Calculated properties

* fcc nickel, (111) face, 10.2 Å slab: GGA-PBE vacuum work function 5.03 eV [experimental value: work function 5.2 eV ((111) face)]
* titanium monosilicide (TiSi) (#65), (100) face, 10.8 Å slab: r2SCAN+rVV10 vacuum work function 3.92 eV
* MnP-type zirconium monotelluride, (001) face, 14.0 Å slab: GGA-PBE vacuum work function 3.75 eV
* NbTa2C3 (#139), (001) face, 13.4 Å slab: PW91 vacuum work function 3.58 eV
* Pt4GeSi (#12), (010) face, 8.0 Å slab: r²SCAN vacuum work function 5.10 eV
* TlYGe (#63), (010) face, 20.7 Å slab: GGA-PBE vacuum work function 3.46 eV
* VNbN2 (Cmc21), (110) surface, 7.9 Å film: r2SCAN+SOC vacuum work function 2.79 eV
* Pb3SSe2 (#164), (11-20) face, 6.5 Å slab: GGA-PBEsol vacuum work function 4.25 eV
* umangite (Cu3Se2), (100) face, 12.5 Å slab: GGA-PBEsol vacuum work function 5.48 eV
* Pt3Se4Te2 (P3m1), sheet, 1 layer: rev-vdW-DF2 (remark: doubtful) vacuum work function 5.01 eV
* Co2GeSi (#4), (001) face, 4.5 Å slab: LAK vacuum work function 4.55 eV
* BiZnK (#129), (100) face, 9.4 Å slab: GGA-PBEsol vacuum work function 3.07 eV